DFT results

C6H6ClN3 in P2_1/c, monoclinic
functional: r²SCAN+rVV10
mean C Bader volume: 9.5 Å³
mean H Bader volume: 4.1 Å³
mean N Bader volume: 17.2 Å³
mean Cl Bader volume: 34.4 Å³

BaGa(BO3)F2 in P6_3/m, hexagonal
functional: r2SCAN
electron effective mass for density of states calculations: 0.50 m_e
NC (300 K): 8.8e+18 cm⁻³
energy separation between the two lowest conduction bands: 1.19 eV
hole mass: 3.8 m_e
mdh*: 13 m_e
Nv at 300 K: 1.1e+21 cm⁻³

CaLaGa in P6_3/mmc, hexagonal
functional: r2SCAN
electron occupation of the 5d subshell per lanthanum atom: 2.5
barycentre of the filled part of the La 5d band referenced to the Fermi energy: -1.45 eV
electron occupation of the 4f subshell per lanthanum atom: 0.1
barycentre of the filled part of the La 4f band referenced to the Fermi energy: -0.84 eV
electron occupation of the 4s subshell per gallium atom: 1.3
barycentre of the filled part of the Ga 4s band referenced to the Fermi energy: -5.65 eV

Mg2Co3P in R-3m, rhombohedral
functional: r2SCAN
mean Mg Bader volume: 5.4 Å³
mean Co Bader volume: 15.7 Å³
mean P Bader volume: 17.4 Å³

La6N5 in C2/m, monoclinic
functional: r2SCAN
volume scaling exponent of the magnetic moment: -0.28
incompressibility K: 91.7 GPa

Ra2US6 in P42/nmc
functional: HSE06
theoretical lowest direct bandgap: 2.22 eV

Fe10OF19 in Amm2, orthorhombic
functional: HSE06
maximum absolute local magnetic moment on Fe (atomic-sphere integration): 4.01 Bohr magnetons
maximum absolute local magnetic moment on O (atomic-sphere integration): 0.28 Bohr magnetons

Sr2PdPtBi4 in Amm2, orthorhombic
functional: r²SCAN+rVV10
electron occupation of the 4d subshell per palladium atom: 9.4
barycentre of the filled part of the Pd 4d band referenced to the Fermi energy: -3.28 eV
electron occupation of the 5d subshell per platinum atom: 9.1
barycentre of the filled part of the Pt 5d band referenced to the Fermi energy: -3.40 eV
electron occupation of the 6s subshell per bismuth atom: 1.8
barycentre of the filled part of the Bi 6s band referenced to the Fermi energy: -11.27 eV

Sr3(BO3)2 in C2/m, monoclinic
functional: r²SCAN+SOC
spin-orbit-induced spin splitting in the valence band: 0.00 meV
valence-band spin-splitting coefficient α: 0.00 eV Å
conduction-band spin splitting Δc: 0.00 meV
conduction-band spin-splitting coefficient α: 0.00 eV Å

Pd2SnO6 in C2/m, monoclinic
functional: r²SCAN+rVV10
K0: 87 GPa

C8H9NO2S in P-1, triclinic
functional: r²SCAN+rVV10 shifted to the HSE06 gap
index of refraction at 43° to the b-axis for a wavelength of 589 nm: 1.61
refractive index at 589 nm in a direction 29° from the a axis: 1.89
refractive index at 589 nm at 36° to the c axis: 2.02

C18H12N2O4 in P-1, triclinic
functional: r²SCAN+rVV10
avg. Bader charge (C): 0.34 e
avg. Bader charge (H): 0.09 e
avg. Bader charge (O): -1.17 e
avg. Bader charge (N): -1.23 e

BiCrTiO6 in P4_2nm, tetragonal
functional: r²SCAN+U
G: 93.9 GPa
elastic modulus (E): 243 GPa
Poisson coefficient: 0.30
ρ: 6.58 g cm⁻³
incompressibility K: 194 GPa
universal anisotropy factor AU: 1.8

Ca2MgNi4Sb3 in P-4m2, tetragonal
functional: r2SCAN
formation enthalpy: -0.53 eV atom⁻¹

C7H7NO3S in P-1, triclinic
functional: r²SCAN+rVV10
effective mass of electrons: 4.40 m_e

Ca5Au2N4 in P4/ncc
functional: r²SCAN shifted to the HSE06 gap
theoretical absorption threshold measured from the band-gap energy: 0.04 eV
absorption threshold for vertical transitions at α = 10 μm⁻¹: 2.40 eV
α at 589 nm (direct transitions only): 4.8 per μm
ideal solar cell efficiency for a 0.5 μm thick absorber with direct absorption only: 31.4 %

Y2Rh4Cu2B in I4/mmm, tetragonal
functional: r2SCAN
average interband ε₂ between 800 and 2500 nm: 20

TaRh6Pt5 in Cmmm, orthorhombic
functional: r2SCAN
σ_abs/V for a small spherical nanoparticle in water at λ = 400–700 nm: 9.6 μm²/μm³
σ_abs/V for a small spherical nanoparticle in water at λ = 700–1350 nm: 2.3 μm²/μm³

perovskite LaErO3
functional: r2SCAN
hole effective mass along [001]: 2.2 m_e
hole effective mass along [100]: 3.0 m_e
hole eff. mass (b direction): 3.6 m_e

InGe6Se8 in R-3
functional: r²SCAN+rVV10
hyperbolic window width: 0.25 eV
average interband ε₂ between 800 and 2500 nm: 2.9

LiSrP in P63/mmc
functional: r2SCAN
effective mass of electrons: 0.49 m_e

Mn2Fe3 in C2/c, monoclinic
functional: r2SCAN
g(EF): 0.56 per eV per atom

GdFe(CN)6·4H2O in Cmcm
functional: r²SCAN+rVV10
Gd-site Vzz: 7.76 ×10²¹ V/m²
Gd-site field-gradient asymmetry parameter: 0.84
abs(CQ) for Gd: 238 MHz
position of the highest-frequency peak in the gadolinium NQR spectrum: 132 MHz
Fe-site Vzz: 11.0 ×10²¹ V/m²
Fe-site field-gradient asymmetry parameter: 0.86

EuAuIn4 in Cmcm, orthorhombic
functional: r2SCAN
g(EF): 0.33 per eV per atom